Computed values

[TASK] interstitial O near SiO2 on the (0001) and (000-1) faces of 4H-SiC, 2.2 Å into the 4H-SiC from interface 2, the C face, (000-1), of 4H-SiC against SiO2, bonded to 3 Si at charge +2, bonded to 1 C + 2 Si at charge -2 (remark: one site in one model; involves a charge that breaks a bond of the interface's own; the same calculation in HSE06 missed its lab check): thermodynamic transition level ε(0/-2) relative to the 4H-SiC valence band maximum = 2.56 eV